DFT results

| compound | case | theory | Ir-H distance (breaking bond) [Å] | Ir-H Mayer bond order (breaking bond) | H-H distance (forming bond) [Å] | H-H Mayer bond order (forming bond) |
|---|---|---|---|---|---|---|
| the transition state of the gas-phase abstraction IrH(PF3)4 + H → Ir(PF3)4 + H2 | doublet path | ωB97X-D3(BJ) | 1.66 | 0.66 | 1.52 | 0.06 |